Simulation summary

The reaction NH3(g) → NH2* + H* (dissociative adsorption) at the two atoms of one dimer (bare Ge and bare Ge) on otherwise H-saturated Si(001)(2×1) (2.36 nm² cell) was studied in transition-state theory on rev-vdW-DF2//r2SCAN+rVV10 (remark: r2SCAN+rVV10 missed its lab check on barriers), where its lg(k/s⁻¹), adsorbed state → TS, at 800 °C equals 7.1 and its lg(k/s⁻¹), adsorbed state → TS, at 1000 °C equals 7.9.